First-principles data

Task: estimate the revTPSS result for SeOCl$_{2}$ in Pca2$_{1}$, No. 29.
Answer: calculated energy band gap 3.59 eV

Task: estimate the PBE0 result for Al$_{2}$InScN$_{4}$ in P3m1, No. 156.
Answer: calculated energy band gap 3.58 eV

Task: estimate the hybrid DFT (HSE06) result for K2SrO2 in P-3m1.
Answer: calculated energy band gap 0.94 eV

Task: estimate the PBEsol+DMFT result for Rh5Ni in Cmmm (on the lattice of Rh5Pt).
Answer: calculated energy band gap 0.00 eV